First-principles data

| Crystal | Symmetry | System | Method | Remark | Result |
|---|---|---|---|---|---|
| CH$_2$CNH* → CH$_2$CN* + H* on Hf/N-terminated HfN(100) | - | - | r2SCAN+rVV10//rev-vdW-DF2 | not checked against measurements | reaction energy (each species adsorbed separately) -0.55 eV |
| diamond (carbon) | - | Al$_{\mathrm{C}}$–Al$_{\mathrm{C}}$ complex, charge +1, spin 1/2, about Cs symmetry, nucleus: C with 4 C at 1.50 to 1.56 Å, 1.5 Å from the atom with the most spin | r2SCAN on HSE06 geometries | in a test radical the isotropic part was over 25% off the all-electron value | isotropic ¹³C hyperfine coupling a -10.2 MHz; axial ¹³C hyperfine coupling b (A∥ = a + 2b) 1.72 MHz |
| N$_2$H$_4$ adsorbed on the Rh(111) surface with 1.9 preadsorbed Cp ligands per nm² | - | 1.57 nm² cell | rev-vdW-DF2 | this method missed its lab check on clean surfaces; the clean surface's cell may differ in width | change in adsorption energy from the clean surface (positive if weaker) 0.35 eV |
| amorphous indium zinc oxide with an atomic In:Zn ratio of 5:1 | - | O atom (bonded to 4 In; 3.54 Å from the defect) at an O vacancy (charge +2; the missing O was bonded to 4 In; nearest metals In at 2.4 Å, In at 2.4 Å, In at 2.6 Å, In at 2.7 Å and In at 3.6 Å) | r2SCAN meta-GGA | such values missed their lab check; a learned potential made the glass | quadrupole coupling C_Q of ¹⁷O 2.43 MHz; field-gradient asymmetry η 0.04 |
| 4H-silicon carbide | P6$_3$mc | Ti$_{\mathrm{Si}}$–S$_{\mathrm{C}}$ complex, 4H polytype, charge +2, on the C site with 4 Si at 1.89 Å and the Si site with 4 C at 1.88 to 1.89 Å, atom: S with 3 Si at 2.19 Å and 1 Ti at 2.46 Å, part of the defect | r2SCAN meta-GGA | - | Bader charge of S (ground state) -1.48 e |
| defect-free freestanding graphene with one S atom on it | - | - | r2SCAN+rVV10 | bonds of the sheet break open; the atom probably desorbs more easily than it passes | zero-point correction to the barrier to pass through the sheet from where it lands 0.03 eV |
| SiC (polytype 3C, space group F-43m, dopant Zn, Si-site dopant occupancy 3.12%, concentration 1.5×10²¹ cm⁻³) | - | periodic array of neutral dopants, at the undoped r2SCAN lattice, no spin-orbit coupling | HSE06 on r2SCAN geometries | not checked against measurements; its carriers are neither clearly free nor bound; the valence band edge is ill-defined | shift on doping of the lowest level into which the valence band edge splits (minority spin) -0.241 eV; spectral weight of the lowest level into which the valence band edge splits (minority spin) 65 %; shift on doping of the second-lowest level into which the valence band edge splits (minority spin) 0.945 eV; spectral weight of the second-lowest level into which the valence band edge splits (minority spin) 32 % |
| glassy Ga$_2$O$_3$ | - | O atom (bonded to 3 Ga; 3.06 Å from the defect) (the higher in coupling of 2 such) at an O vacancy with one H 3.0 Å away (charge -1; as H on metal; the missing O was bonded to 3 Ga; the metals nearest to the vacant site are Ga at 1.5 Å, Ga at 1.8 Å, Ga at 2.3 Å, Ga at 3.2 Å and Ga at 3.5 Å) | LAK on r2SCAN geometries | such values missed their lab check; a learned potential made the glass; metals trap two of the electrons | quadrupole coupling C_Q of ¹⁷O 4.66 MHz |